Computed values

| formula | space group | functional | interband ε_2 at 0.5 eV | interband ε_2 at 0.75 eV | interband ε_2 at 1 eV | interband ε_2 at 1.25 eV | interband ε_2 at 1.5 eV | interband ε_2 at 2 eV |
|---|---|---|---|---|---|---|---|---|
| tetragonal ZrRhIrGa | No. 119 | r2SCAN | 7.5 | 10 | 12 | 13 | 14 | 19 |